Computed values

| compound | space group | case | theory | result |
|---|---|---|---|---|
| Fe9Ti7O24 | P1 | (110) slab | r2SCAN+U | specific surface energy 0.8 J m-2 |
| PbGeS2 | Pmn21 | - | r2SCAN+rVV10 | incompressibility 36 GPa |